DFT results

Crystal & Symmetry & Functional & Remark & Mean electronic relative permittivity & Long-wavelength refractive index (mean over directions) \\
\hline
NaLi$_{3}$Zr$_{2}$Se$_{6}$ & C2 & PBEsol & doubtful & 8.920 & 2.987 \\
Na2LiAgAu2C6 & C2 & PBEsol & - & 4.371 & 2.091 \\